Formula, Case, Method, Remark, "E_c (intrinsic, max. path slope, forward) [MV/cm]", Backward intrinsic coercive field (maximum-slope estimate from the switching path) [MV/cm]
polar orthorhombic (Pca21) ZrO2 with Si on 3.12% of the cation sites and uncompensated vacancies on 3.12% of the O sites, "stress-free, one quasi-random Zr31SiO62 cell, uniform polarization reversal through the tetragonal structure", r2SCAN, the same calculation in r2SCAN+rVV10 missed its lab check; real films switch at far lower fields, 6.6, 5.6
wurtzite GaN doped with 16.7% Gd on the cation sites, "(0001)-oriented film at 0% epitaxial strain, biaxial, one Ga₄₀Gd₈N₄₈ special quasirandom structure, uniform switching through the hexagonal layered (h-BN-type) phase", PBEsol, the same calculation in r2SCAN+rVV10 missed its lab check; real films switch at far lower fields, 35.7, 35.6
polar orthorhombic (Pca21) HfO2 with Lu on 18.8% of the cation sites and compensating vacancies on 4.69% of the O sites, "stress-free, one quasi-random Hf26Lu6O61 cell, uniform polarization reversal with the polar and spacer layers swapping roles", r2SCAN, the same calculation in r2SCAN+rVV10 missed its lab check; the polar phase is strongly distorted; a more distorted form of the stress-free polar phase is lower; real films switch at far lower fields, 8.5, 2.2
"La–Ga co-doped polar o-phase Hf₀.₅Zr₀.₅O₂ (Pca2_1) with La on 6.25% and Ga on 6.25% of cation sites, compensated by vacancies on 3.12% of O sites", "all stresses relaxed to zero, one SQS model Hf₁₄Zr₁₄La₂Ga₂O₆₂, homogeneous (not domain-wall) switching with polar and spacer layers swapped", PBEsol, the same calculation in r2SCAN+rVV10 missed its lab check; real films switch at far lower fields, 8.9, 5.5
"Gd–Ge co-doped polar o-phase ZrO₂ (Pca2_1) with Gd on 6.25% and Ge on 3.12% of cation sites, compensated by vacancies on 1.56% of O sites", "fully relaxed, one Zr₂₉Gd₂GeO₆₃ SQS, uniform shift-across (SA) switching path through Pbcm, O passing through the cation planes", r2SCAN, the same calculation in r2SCAN+rVV10 missed its lab check; real films switch at far lower fields, 18.9, 16.2
"Pca2₁ Hf₀.₅Zr₀.₅O₂ with 3.12% Ca on cation sites, compensated by vacancies on 1.56% of O sites", "(111) film with ε_xx = ε_yy = -2% in the film plane, one Zr₁₆Hf₁₅CaO₆₃ SQS supercell, all polar units switched together via the tetragonal phase", PBEsol, the same calculation in r2SCAN+rVV10 missed its lab check; the tetragonal structure is distorted; real films switch at far lower fields, 8.9, 7.5
"wurtzite AlN doped with Y (8.33% of all cation sites), with the dopants restricted to alternating c-planes", "zero stress, Al₄₄Y₄N₄₈ supercell, homogeneous polarization switching via the layered hexagonal phase", PBEsol, the same calculation in r2SCAN+rVV10 missed its lab check; real films switch at far lower fields, 26.8, 26.9
"Al–Y co-doped polar o-phase ZrO₂ (Pca2_1) with Al on 3.12% and Y on 3.12% of cation sites, compensated by vacancies on 1.56% of O sites", "σ = 0, Zr₃₀AlYO₆₃ SQS (one configuration), homogeneous P reversal through P4_2/nmc", PBEsol, the same calculation in r2SCAN+rVV10 missed its lab check; real films switch at far lower fields, 7.7, 6.5